According to LC-ωPBE-D3(BJ)/SMD//B3LYP-D4, the aqueous oxidation of the Si-Si bond of Si(OH)3-Si(GeH3)3 (a cluster model of SiGe) by H2O2 (3 further explicit waters, etchant at 1 mol/L, multistep oxidation) (remark: this method missed its lab check) has a G(reactant complex) − G(separated reactants) at 25 °C of 22.1 kJ mol⁻¹, a relative Gibbs energy of the intermediate adduct (25 °C, separated reactants taken as zero) of 79.8 kJ mol⁻¹, a G(TS2) − G(separated reactants) at 25 °C (TS2: Si–O formation, Si–Si and O–O cleavage, 2 H transfers) of 118.7 kJ mol⁻¹ and a G_rel of the product complex (25 °C, reference: infinitely separated reactants) of -494.2 kJ mol⁻¹.

According to r2SCAN-D4/SMD//B3LYP-D4, hydrolytic Si–O bond scission of Si(OH)3-OH by H3O⁺ in aqueous acid (2 additional explicit water molecules, 1 M etchant, associative mechanism) (remark: this method missed its lab check; probably too high, as the hydronium must stay beside the bond) has a G(reactant complex) − G(separated reactants) at 25 °C of 24.7 kJ mol⁻¹, an activation free energy from the separated reactants to the first transition state (Si–O bond formation) at 25 °C of 55.5 kJ mol⁻¹, a relative Gibbs energy of the intermediate adduct (25 °C, separated reactants taken as zero) of 52.5 kJ mol⁻¹, a G_rel of transition state 2 (H transfer and Si–O bond rupture, 25 °C, zero at the isolated reactants) of 54.1 kJ mol⁻¹ and a G_rel of the product complex (25 °C, reference: infinitely separated reactants) of 24.7 kJ mol⁻¹.

At the PBE0-D3(BJ)/SMD//B3LYP-D4 level, the aqueous oxidation of the Si-Sb bond of SiF3-SbH2 (a cluster model of antimony-doped silicon) by HO2⁻ (3 further explicit waters, etchant at 1 mol/L, multistep oxidation) (remark: this method missed its lab check) shows a G(reactant complex) − G(separated reactants) at 25 °C of 23.5 kJ mol⁻¹, a relative Gibbs energy of the intermediate adduct (25 °C, separated reactants taken as zero) of -46.9 kJ mol⁻¹, a relative free energy ΔG of transition state 2 (H transfer accompanying Sb–O formation and rupture of Si–Sb and O–O) at 25 °C with the separated reactants taken as zero of -31.7 kJ mol⁻¹ and a G_rel of the product complex (25 °C, reference: infinitely separated reactants) of -460.6 kJ mol⁻¹.

According to DLPNO-CCSD(T)/CBS//B3LYP-D4 plus ωB97M-V/SMD solvation, the solution-phase Si-Si bond oxidation of Si(SiH3)(OH)2-SiH3 (Si cluster model, oxidizer: H2O2, solvent: water) (cluster-continuum, 1 added explicit waters, etchant at 1 M, stepwise oxidative path) (remark: this method missed its lab check) has a G(reactant complex) − G(separated reactants) at 25 °C of 22.2 kJ mol⁻¹, a Gibbs free energy of the first transition state (Si-O bond formation and 2 H transfers) relative to the separated reactants at 25 °C of 115.2 kJ mol⁻¹, a relative Gibbs energy of the intermediate adduct (25 °C, separated reactants taken as zero) of 75.3 kJ mol⁻¹, a Gibbs free energy of TS2 (Si–O formation, Si–Si and O–O cleavage, H transfer) relative to the separated reactants at 25 °C of 80.8 kJ mol⁻¹ and a G_rel of the product complex (25 °C, reference: infinitely separated reactants) of -542.0 kJ mol⁻¹.

At the LC-ωPBE-D3(BJ)/SMD//B3LYP-D4 level, the aqueous oxidation of the Ge-Ge bond of GeH(GeH3)(OH)-GeH3 (a cluster model of germanium) by H2O2 with NH3 (3 further explicit waters, etchant at 1 mol/L, its parts already together, one-step oxidation) (remark: this method missed its lab check) shows a G(reactant complex) − G(separated reactants) at 25 °C of 17.2 kJ mol⁻¹, a Gibbs energy barrier ΔG‡ from separated reactants, Ge-Ge and O-O rupture with 2 Ge-O bonds formed and H transfer, 25 °C of 135.3 kJ mol⁻¹ and a G_rel of the product complex (25 °C, reference: infinitely separated reactants) of -345.0 kJ mol⁻¹.

At the ωB97M-V/SMD//B3LYP-D4 level, the aqueous cleavage of the Zn-Se bond of Zn(OH)(H2O)2-SeH (a cluster model of ZnSe) by HBr (3 further explicit waters, etchant at 1 mol/L, its parts already together, a path on which the metal first binds the new group) (remark: this method missed its lab check; includes the metal's uptake of water; the metal may hold too few waters) shows a G(reactant complex) − G(separated reactants) at 25 °C of -58.6 kJ mol⁻¹, an activation free energy from the separated reactants to the first transition state (Zn–Br bond formation) at 25 °C of -48.6 kJ mol⁻¹, a relative Gibbs energy ΔG of the intermediate (bond uncleaved, incoming non-water group bound to the metal, 25 °C, separated reactants as zero) of -77.8 kJ mol⁻¹, a Gibbs energy at 25 °C of the second transition state, where the zinc–selenium bond breaks, referenced to infinitely separated reactants of -29.5 kJ mol⁻¹ and a G_rel of the product complex (25 °C, reference: infinitely separated reactants) of -39.3 kJ mol⁻¹.

At the r2SCAN-D4/SMD//B3LYP-D4 level, the aqueous cleavage of the Si-Si bond of SiF-Si at a corner of a ten-atom cage cut from silicon and capped with H, as on a (111) face (a cluster model of silicon) by HF with H3O⁺ (with 3 extra water molecules treated explicitly, 1 mol L⁻¹ preassembled etchant, via an associative pathway) (remark: this method missed its lab check) shows a G(reactant complex) − G(separated reactants) at 25 °C of 32.5 kJ mol⁻¹, a Gibbs free energy of the first transition state (Si-F bond formation and H transfer) relative to the separated reactants at 25 °C of 83.9 kJ mol⁻¹, a relative Gibbs energy of the intermediate adduct (25 °C, separated reactants taken as zero) of 80.6 kJ mol⁻¹, a free energy of the second transition state (Si–Si bond breaking with hydrogen transfer) with respect to the isolated reactants at 25 °C of 127.4 kJ mol⁻¹ and a G_rel of the product complex (25 °C, reference: infinitely separated reactants) of -42.5 kJ mol⁻¹.

At the ωB97M-V/C-PCM//B3LYP-D4 level, HF-induced splitting of InF2(H2O)-NHIn(OH)2(H2O) (InN model cluster) at its In–N bond under aqueous conditions (3 additional explicit waters, etchant concentration 1 mol/L, via initial coordination of the entering group to the metal) (remark: this method missed its lab check; includes the metal's uptake of water; the metal may hold too few waters; forms with a further bridge, which can be much lower, were left out) shows a G(reactant complex) − G(separated reactants) at 25 °C of -90.6 kJ mol⁻¹, an activation free energy from the separated reactants to the first transition state (In–F bond formation) at 25 °C of -70.4 kJ mol⁻¹, a relative Gibbs energy ΔG of the intermediate (bond uncleaved, incoming non-water group bound to the metal, 25 °C, separated reactants as zero) of -107.8 kJ mol⁻¹, a relative Gibbs energy of TS2 at 25 °C (In-N cleavage and 2 H transfers, separated reactants set to zero) of -27.7 kJ mol⁻¹ and a G_rel of the product complex (25 °C, reference: infinitely separated reactants) of -119.4 kJ mol⁻¹.